Crystal	Symmetry	Functional	Result
Rh3SiZn2	No. 65	r²SCAN	Rh 4d partial density of states at the Fermi level per eV per Rh atom 0.33; Zn 3d partial density of states at the Fermi level per eV per Zn atom 0.009; Si 3p partial density of states at the Fermi level per eV per Si atom 0.11
CHfSZr	No. 164	r²SCAN	Hf 5d partial density of states at the Fermi level per eV per Hf atom 0.22; Zr 4d partial density of states at the Fermi level per eV per Zr atom 0.33; C 2p partial density of states at the Fermi level per eV per C atom 0.029; S 3p partial density of states at the Fermi level per eV per S atom 0.028